Computed values

LAK on r2SCAN geometries run on Ga-doped ZnO (P63mc, 2.78% of Zn sites substituted, 1.2×10²¹ cm⁻³), periodic array of neutral dopants, at the undoped r2SCAN lattice, no spin-orbit coupling (remark: the same calculation in HSE06 missed its lab check) finished: electron optical mass parallel to c for the rigid-band host at equal carrier concentration = 0.458 mₑ, optical mass tensor component normal to c for undoped host bands rigidly filled to the same electron density = 0.475 mₑ
B2GP-PLYP-D3(BJ)//ωB97X-D3(BJ) run on gas-phase dissociative ionization e⁻ + 4-CF3C6H4NH2 → C7H5F3N (SMILES [NH]c1ccc(C(F)(F)F)cc1) + H⁺ + 2 e⁻, parent molecule: 4-(trifluoromethyl)aniline (remark: this method's mean absolute error is over its lab check's limit; spin-contaminated) finished: E_th (thermochemical, 0 K) = 17.68 eV
rev-vdW-DF2 run on Ru(dmbd)(CO)3 adsorbed on Al-terminated RuAl(100), dmbd: 2,3-dimethylbutadiene finished: adsorption zero-point energy difference, adsorbed minus free state = -0.02 eV, net atoms-in-molecules (AIM) charge of the adsorbate = -2.03 e, ΔΦ upon adsorption (1 adsorbate per 1.61 nm²) = -0.06 eV, highest-frequency harmonic mode of the adsorbate = 3108 cm-1
ωB97M-V//ωB97X-D3(BJ) run on gas-phase dissociation Si(OMe)3(OAc)⁺ → Si(OMe)3 + OAc⁺ (rearranged) (remark: not checked against measurements) finished: dissociation energy at 0 K = 3.81 eV